DFT results

- rhombohedral GeSb2Te4(0001) with a hexagonal MoTe2(0001) overlayer: r²SCAN+rVV10 work of separation 0.273 J m⁻², shortest nearest-neighbour distance across the interface 3.77 Å, interfacial dipole 0.000297 eV